Calculations on GaO₆Y₃ (space group Cmc2₁) with DD-RSH-CAM with spin-orbit coupling yield a theoretical excess of the least direct gap over the band gap by DD-RSH-CAM of 0.12 eV. Calculations on Ba₂InO (space group Cmcm) with rev-vdW-DF2 yield a volume of 28.6 Å³ per atom. Calculations on C₃Cl₅Gd₆ (space group C2/m) with r²SCAN (remark: the magnetic order is undecided) yield a net moment of 0.00 μB per atom. With r2SCAN+rVV10, we obtain for Cu₆NbTaTe₈ (space group P-4m2) a lattice thermal conductivity in its best direction at 300 K by the Boltzmann equation in r2SCAN of 5.02 W/(m K). With r2SCAN+U, we obtain for β-Cu2V2O7 (space group C2/c) a free path beyond which half of the heat is carried at 300 K by the Boltzmann equation in r2SCAN+U of 3.4 nm and a share of the heat-carrying phonons' scattering that is by four-phonon collisions at 300 K by the Boltzmann equation in r2SCAN+U of 35.0 %. With r²SCAN, we obtain for CaPd₆Sb₄(10-11) (space group P-6m2) a surface energy of 0.75 J/m². With r²SCAN, we obtain for GeKNaO₃ (space group Pna2₁) a density of 3.47 g/cm³, an energy above competing phases of 0 meV/atom and a cohesive energy of 4.33 eV/atom. Calculations on Mo₂O₈ScTl (space group P-3m1) with r²SCAN yield a theoretical band gap of 3.93 eV. With r2SCAN+rVV10, we obtain for Mo₃S₃Tl (space group P6₃/m) a density of 6.80 g/cm³, an energy above competing phases of -25 meV/atom and a cohesive energy of 4.90 eV/atom. With r²SCAN, we obtain for Ru₅V₄Zn (space group R-3m) an energy of formation of -0.36 eV per atom. With r²SCAN, we obtain for Mo₂VW₂(010) (space group C2/m) a surface energy of 3.25 J/m². Calculations on the (012) surface of Na3Cd11 (space group Immm) with r2SCAN+rVV10 (remark: perhaps lowered by a distortion) yield a surface energy of 0.59 J/m². Calculations on Hf₄IrNi(312) (space group I422) with r²SCAN yield a surface energy of 2.05 J/m². With r²SCAN, we obtain for AsBi₅Sr₈ (space group I-4) an energy of formation of -1.12 eV per atom. With r2SCAN+U, we obtain for Ca₂FeO₆Pt (space group P2₁/c) an energy of formation of -2.04 eV per atom. With r2SCAN with the gap of HSE06, with independent particles, we obtain for MnPt₂Se₆ (space group P-31m) a film's extinction coefficient k at 365 nm of 2.47 and a film's refractive index n at 365 nm of 2.41. Calculations on Ba3BiN (space group P63/mmc) with r²SCAN yield a net moment of 0.00 μB per atom. With isotropic Eliashberg theory in r2SCAN, we obtain for Sc2TiN3 (space group I4/mmm) a superconducting temperature by isotropic Eliashberg theory in r2SCAN, with any correction for spin-orbit coupling of 1.3 K. Calculations on BaCu2Ga (space group P63/mmc) (spin-orbit: if heavy) with phonons alone in r2SCAN, at 300 K yield a phonon-limited resistivity at 300 K in r2SCAN, with any correction for spin-orbit coupling of 26.56 μΩ cm and a mean free path of electrons at 300 K in r2SCAN, with any correction for spin-orbit coupling of 5.4 nm. Calculations on AlC₃Hf₄ (space group P6₃/mmc) with G0W0@r2SCAN yield a lifetime of electrons at 2 eV by G0W0 of 11.4 fs, an inelastic mean free path of electrons at 2 eV by G0W0 of 5.3 nm, an inelastic mean free path of electrons at 5 eV by G0W0 of 1.3 nm, a lifetime of holes at 2 eV by G0W0 of 12.9 fs and an inelastic mean free path of holes at 2 eV by G0W0 of 5.2 nm. Calculations on manganese aluminium boride MAB phase (space group Cmmm) with PBEsol yield a density of 5.94 g/cm³, an energy above competing phases of -79 meV/atom and a states at Fermi level of 0.38 per eV per atom. Calculations on Ca₄O₅Zn(001) (space group I4) with r²SCAN yield a surface energy of 0.77 J/m². With r²SCAN, we obtain for AlMn₅ (space group C2/m) an energy of formation of -0.12 eV per atom. Calculations on the (331) surface of C15 HfW2 (space group Fd-3m) with r²SCAN yield a work function of 3.80 eV.